Simulation summary

orthorhombic Ca$_{3}$GaAs$_{3}$ (Cmce, #64); r2SCAN+rVV10; enthalpy of formation -1.19 eV per atom